compound	space group	case	theory	result
LaY4Se5	R-3m	neutral Se interstitial, 30-atom cell	HSE06	density of states within about 0.4 eV of the Fermi level 0.377 states/eV per atom
MnNi14As	P4/mmm	neutral Ni vacancy (site 1 of 5), 32-atom cell	SOGGA11	density of states within about 0.4 eV of the Fermi level 1.468 states/eV per atom; spin polarisation near the Fermi level -27.05 %; largest spin moment on one atom 2.939 μB
Au2Zn2In	No. 139	-	PBEsol	density of states within about 0.4 eV of the Fermi level 0.313 states/eV per atom
V6IrNi	Pm-3	Cu substituting for Ir, 1 in 4	r2SCAN	density of states within about 0.4 eV of the Fermi level 1.061 states/eV per atom
Ti2Rh4Ni2B	No. 139	substitutional hafnium impurity at the titanium site (Hf_{Ti}), 1/8 substitution	HISS	density of states within about 0.4 eV of the Fermi level 0.413 states/eV per atom
Y6CoSn2	No. 157	neutral tin vacancy (V_{Sn}), 27 atoms/cell	PBEsol	density of states within about 0.4 eV of the Fermi level 1.288 states/eV per atom
RhZn15	P312	neutral B interstitial, 48-atom cell	HSE06	density of states within about 0.4 eV of the Fermi level 0.178 states/eV per atom
TiMoSe2Te2	No. 156	-	HSE06	density of states within about 0.4 eV of the Fermi level 0.235 states/eV per atom
TaW3Mo3N7	No. 8	neutral tungsten vacancy (V_{W}) (site 2 of 3), 42 atoms/cell	HSE06	density of states within about 0.4 eV of the Fermi level 0.347 states/eV per atom
TiTa5Pt2	No. 115	neutral titanium vacancy (V_{Ti}), 32 atoms/cell	PBEsol	density of states within about 0.4 eV of the Fermi level 0.774 states/eV per atom
ordered PdIn0.5Ga0.5	No. 194	substitutional tin impurity at the indium site (Sn_{In}), 1/8 substitution	PBEsol	density of states within about 0.4 eV of the Fermi level 0.282 states/eV per atom
HfPdAgAl	No. 216	substitutional lead impurity at the aluminum site (Pb_{Al}), 1/8 substitution	HSE06	density of states within about 0.4 eV of the Fermi level 0.283 states/eV per atom
Hf3Ge2	No. 127	substitutional strontium impurity at the hafnium site (Sr_{Hf}) (4-fold site), 1/18 substitution	HSE06	density of states within about 0.4 eV of the Fermi level 0.464 states/eV per atom
ZrTi5C6	P-3m1	B substituting for C (site 1 of 3), 1 in 24	PBEsol	density of states within about 0.4 eV of the Fermi level 0.173 states/eV per atom
SrAg4Zn	No. 187	substitutional palladium impurity at the silver site (Pd_{Ag}) (8-fold site), 1/24 substitution	r2SCAN-L	density of states within about 0.4 eV of the Fermi level 0.406 states/eV per atom
BaMgAg	Pnma	-	PBEsol	density of states within about 0.4 eV of the Fermi level 0.683 states/eV per atom; shear modulus (Hill average) 9.94 GPa; Young's modulus (Hill average) 26.79 GPa; Poisson's ratio (Hill average) 0.347; longitudinal speed of sound in a polycrystal 2.884 km/s; transverse speed of sound in a polycrystal 1.394 km/s